First-principles data

Cr2WS2Se4 (space group Cm)
functional: r2SCAN+rVV10
remark: doubtful: a missing or small moment may come from starting with too little spin, or none
computed band gap: 0.58 eV

Na2Li3SbO5 (space group No. 8)
functional: MACE-MPA-0 (machine-learned potential)
bulk modulus: 66 GPa

IrGaGe2 (space group No. 63)
functional: HSEsol
density of states within about 0.2 eV of the Fermi level: 0.163 states/eV per atom

Hf4Ru (space group No. 2)
functional: WC
computed band gap: 0.00 eV

Nb5Ga3 (space group No. 140), (1 0 1) face, 11.3 Å thin film
functional: r2SCAN+SOC
density of states within about 0.2 eV of the Fermi level: 0.808 states/eV per atom

Ta2NbMo8 (space group C2/m), (001) surface, 20.5 Å film
functional: r2SCAN meta-GGA
density of states within about 0.2 eV of the Fermi level: 0.603 states/eV per atom

MgZn3SSe3 (space group P3m1), (11-20) surface, 6.0 Å film
functional: HSE06 hybrid DFT
electron affinity: 3.15 eV

inverse Heusler Fe2CoSi, (1 1 0) face, 5.9 Å thin film
functional: r2SCAN meta-GGA
work function: 4.80 eV

V4W3Mn (space group No. 123), (1 1 0) face, 10.6 Å thin film
functional: HSE06 hybrid DFT
work function: 4.87 eV

CeCu2Si2 (space group No. 139), (1 0 0) face, 6.0 Å thin film
functional: HSE06 hybrid DFT
computed band gap: 0.00 eV
measured: bulk CeCu2Si2 (I4/mmm): band gap = 0 eV (a metal, no gap)

K4PdAs2 (space group No. 166), (0001) face, 9.2 Å thin film
functional: PBEsol+DMFT
largest lasting moment of a d shell in the paramagnet: 0.082 μB
largest instantaneous moment of a d shell: 0.704 μB
mass enhancement of the quasiparticles: 1.031

Ba2GeTe5 (space group No. 8), neutral interstitial tellurium, simulation box of 32 atoms
functional: HSE06 hybrid DFT
density of states within about 0.4 eV of the Fermi level: 0.107 states/eV per atom

Mn3B2O6 (space group Pnnm), N substituting for O (site 2 of 2), 1 in 24
functional: DFT (PBEsol)
remark: not the ground state
computed widest gap near the Fermi level: 0.385 eV
computed gap between filled and empty levels: 0.385 eV

In3GaAl3N7 (space group R3m), C substituting for N (site 3 of 7), 1 in 21
functional: DFT (PBEsol)
substitution energy: 3.79 eV

HfCu2 (space group No. 191), (10-11) face, 20.1 Å thin film
functional: r2SCAN meta-GGA
mean distance to the nearest neighbour: 2.526 Å
distance between the film's outermost nuclei: 18.86 Å
shortest distance between two atoms: 2.395 Å

Ca4In2Ga2PN3 (space group No. 107)
functional: MGGAC
remark: doubtful
density of states within about 0.4 eV of the Fermi level: 0.148 states/eV per atom

Ga7AlP8 (space group No. 6), neutral vacancy on the gallium sublattice (site 3 of 5), 32-atom simulation cell, with respect to the elemental phases
functional: HSE06 hybrid DFT
remark: doubtful: it includes the strain energy of another functional's geometry
formation energy: 5.11 eV

BaAgBi (space group No. 187), (11-20) face, 4.9 Å thin film
functional: r2SCAN+SOC
remark: doubtful: it includes the strain energy of another functional's geometry
surface energy: 0.60 J/m2

Fe3O4 (space group No. 38), zirconium on the iron site (site 1 of 2), 1-in-18 replacement
functional: r2SCAN meta-GGA
lattice constant a: 9.846 Å
lattice constant b: 2.803 Å
lattice constant c: 9.885 Å
mean distance from the doped site to its 6 nearest neighbours: 2.156 Å
change in volume per atom: 1.389 %

Nb2Ni2GeSi (space group No. 26)
functional: OFR2
computed band gap: 0.00 eV

CaRh2B2 (space group No. 70), (0 1 0) face, 4.6 Å thin film
functional: PBEsol+DMFT
largest lasting moment of a d shell in the paramagnet: 0.046 μB
largest instantaneous moment of a d shell: 1.196 μB
mass enhancement of the quasiparticles: 1.040

NiAu2In (space group No. 139), (1 0 0) face, 6.1 Å thin film
functional: HISS
density of states within about 0.2 eV of the Fermi level: 0.294 states/eV per atom

Cu4GaTe5 (space group Cm), neutral Te vacancy (site 3 of 5), 30-atom cell
functional: BEEF-vdW
density of states within about 0.4 eV of the Fermi level: 0.582 states/eV per atom

SnTe5 (space group No. 10), (1 0 0) face, 16.4 Å thin film
functional: r2SCAN meta-GGA
density of states within about 0.2 eV of the Fermi level: 0.677 states/eV per atom